At the PBEsol on HSE06 geometries level, Zn on In's site next to interstitial F in bixbyite In2O3 in Ia-3 (charge -1, spin 1/2, on the In site with 6 O at a mean 2.18 Å, about C1 symmetry, nucleus: Zn with 6 O at 2.01 to 2.28 Å, part of the defect, 2.01 Å from the atom with the most spin) (remark: the isotropic part lacks core polarization) shows an isotropic ⁶⁷Zn hyperfine coupling a of -18.4 MHz and an axial ⁶⁷Zn hyperfine coupling b (A∥ = a + 2b) of 2.65 MHz.
At the PBEsol on HSE06 geometries level, the lithium–lithium complex (LiZn–LiZn) in GaInO4Zn in P2/m (Ga and Zn ordered in rows, charge -1, spin 1/2, about Cs symmetry, nucleus: Zn with 4 O at 1.96 to 2.03 Å, 4.11 Å from the atom with the most spin, mean of 2 alike) (remark: the isotropic part lacks core polarization) shows an isotropic ⁶⁷Zn hyperfine coupling a of -1.77 MHz and an axial ⁶⁷Zn hyperfine coupling b (A∥ = a + 2b) of 0.40 MHz.
According to hybrid DFT (HSE06), zinc on a lattice site (ZnC) in cubic diamond (C) (charge -1, spin 1/2, about C3v symmetry, nucleus: Zn with 4 C at 1.78 to 1.85 Å, part of the defect, 1.85 Å from the atom with the most spin) (remark: the isotropic part lacks core polarization) has an isotropic ⁶⁷Zn hyperfine coupling a of -36.4 MHz and an axial ⁶⁷Zn hyperfine coupling b (A∥ = a + 2b) of 27.9 MHz.
According to r2SCAN on HSE06 geometries, Al on Zn's site next to Cu on Zn's site in wurtzite ZnO in P63mc (charge +1, spin 1/2, about Cs symmetry, nucleus: Zn with 4 O at 1.97 to 1.99 Å, 3.18 Å from the atom with the most spin, mean of 2 alike) (remark: the isotropic part lacks core polarization) has an isotropic ⁶⁷Zn hyperfine coupling a of -2.56 MHz and an axial ⁶⁷Zn hyperfine coupling b (A∥ = a + 2b) of -0.35 MHz.
According to r2SCAN on HSE06 geometries, the zinc–calcium complex (ZnAl–CaAl) in sapphire (Al2O3) (charge -1, spin 1/2, about C1 symmetry, nucleus: Zn with 5 O at 1.90 to 2.25 Å, part of the defect, 2.33 Å from the atom with the most spin) (remark: the isotropic part lacks core polarization) has an isotropic ⁶⁷Zn hyperfine coupling a of -17.6 MHz and an axial ⁶⁷Zn hyperfine coupling b (A∥ = a + 2b) of -3.87 MHz.
According to hybrid DFT (HSE06), zinc replacing yttrium (ZnY) in bixbyite O3Y2 (charge 0, spin 1/2, on the Y site with 6 O at a mean 2.28 Å, about C1 symmetry, nucleus: Zn with 4 O at 2.00 to 2.21 Å, part of the defect, 2.86 Å from the atom with the most spin) (remark: a lower, rearranged state exists; the isotropic part lacks core polarization) has an isotropic ⁶⁷Zn hyperfine coupling a of -11.2 MHz and an axial ⁶⁷Zn hyperfine coupling b (A∥ = a + 2b) of 0.54 MHz.
At the hybrid DFT (HSE06) level, the zinc–iron complex (ZnGa–FeGa) in β-Ga2O3 in C2/m (charge 0, spin 2, on the Ga site with 4 O at a mean 1.84 Å and the Ga site with 6 O at a mean 2.00 Å, about C1 symmetry, nucleus: Zn with 4 O at 1.90 to 2.03 Å, part of the defect, 3.37 Å from the atom with the most spin) (remark: the isotropic part lacks core polarization) shows an isotropic ⁶⁷Zn hyperfine coupling a of 1.55 MHz and an axial ⁶⁷Zn hyperfine coupling b (A∥ = a + 2b) of 0.25 MHz.
At the PBEsol on HSE06 geometries level, zinc replacing germanium (ZnGe) in rutile GeO2 (charge -1, spin 1/2, about D2h symmetry, nucleus: Zn with 6 O at 1.95 to 2.02 Å, part of the defect and with the most spin) (remark: not a gapped ground state in this method; the isotropic part lacks core polarization) shows an isotropic ⁶⁷Zn hyperfine coupling a of -22.6 MHz and an axial ⁶⁷Zn hyperfine coupling b (A∥ = a + 2b) of -18.9 MHz.